DFT results

crystal	space group	system	method	remark	result
O dangling bond (backed by one Si) with added F near the interface of SiO2 on the polar faces of 4H-SiC	-	3.3 Å into the amorphous SiO2 from interface 1, the Si face (0001) of 4H-SiC against SiO2	TASK	one site in one model; a metastable level in HSE06; a lower structure may be missing; the passivant doesn't stay bonded at the defect; the defect moves or rebonds away from this site; a nearby site is lower; a lower state of another sort isn't counted; its depth differs with its charge; the same calculation in HSE06 missed its lab check	(+1/0) charge transition level above the VBM of 4H-SiC 0.80 eV; (0/-1) charge transition level above the VBM of 4H-SiC 0.63 eV
wurtzite aluminum nitride	P6_3mc	Ta_Al center, N↑ − N↓ equivalent to 1 μB at q = +1 and 2 μB at q = 0	DFT-HSE06	-	ΔQ (+1/0) 2.02 amu^½ Å; peak atomic displacement for the +1/0 charge-state pair 0.13 Å